DFT results

Calculations on gaseous SrH (name: strontium monohydride) with ωB97X-D3(BJ) yield a distance between the strontium and hydrogen atoms of 2.153 Å.

With ωB97X-D3(BJ), we obtain for gaseous SrH2 (name: strontium dihydride) a distance from central Sr to ligand H of 2.180 Å and a H–Sr–H angle of 133 °.